Computed values

## Al2Ga3As5 (R3m)
MACE-MPA-0 (machine-learned potential) results
ΔH$_{f}$: -0.41 eV per atom

## monoclinic Ni$_{5}$Au$_{2}$ (No. 12)
PBEsol results
remark: doubtful: it includes the strain energy of another functional's geometry
ΔH$_{f}$: 0.14 eV per atom

## tetragonal Ba$_{2}$TiSnO$_{6}$ (No. 123)
MACE-MPA-0+D3(BJ) (machine-learned potential) results
ΔH$_{f}$: -2.88 eV per atom

## TiMoN (C2)
PET-OMat-S (machine-learned potential) results
ΔH$_{f}$: -0.86 eV per atom

## NbCr2Si6 (C222)
BLYP results
remark: doubtful: it includes the strain energy of another functional's geometry
ΔH$_{f}$: 0.04 eV per atom

## orthorhombic HfSeO$_{5}$ (No. 62)
WC results
remark: doubtful: it includes the strain energy of another functional's geometry
ΔH$_{f}$: -1.53 eV per atom

## Ta2WRu9 (P4/mmm)
PBEsol results
ΔH$_{f}$: -0.13 eV per atom

## rhombohedral NaLiTa$_{2}$O$_{6}$ (No. 146)
PBE results
remark: doubtful: it includes the strain energy of another functional's geometry
ΔH$_{f}$: -2.64 eV per atom

## rhombohedral InGaSSe (No. 160)
MACE-MPA-0+D3(BJ) (machine-learned potential) results
ΔH$_{f}$: -0.57 eV per atom

## tetragonal Ba$_{2}$ZrSnO$_{6}$ (No. 123)
PBE results
remark: doubtful: it includes the strain energy of another functional's geometry
ΔH$_{f}$: -2.67 eV per atom

## TaBi2VO10 (Amm2)
PBE results
remark: doubtful: it includes the strain energy of another functional's geometry
ΔH$_{f}$: -1.46 eV per atom

## rhombohedral K$_{2}$TeCl$_{3}$Br$_{3}$ (No. 160)
PBE results
ΔH$_{f}$: -1.31 eV per atom